Calculated properties

| formula | space group | case | method | remark | critical engineering strain εc at peak tensile stress [%] |
|---|---|---|---|---|---|
| tetragonal Al3Ta | I4/mmm | D0₂₂, uniaxial tension along [101], other stresses relaxed | DFT (r2SCAN) | not checked against measurements | 15 |